Calculated properties

crystal  space group  case  functional  result
CaNi2P2  I4/mmm  -  r2SCAN  resistivity at room temperature with current parallel to a 18 μΩ cm; electrical resistivity along the c axis at room temperature 9.6 μΩ cm
YAg2InO4  P-3m1  at 600 K  r2SCAN  median mean free path of heat carriers 15 nm; median phonon group velocity (heat-carrying modes) 2.9 km s⁻¹; median lifetime of heat-carrying phonons 5.1 ps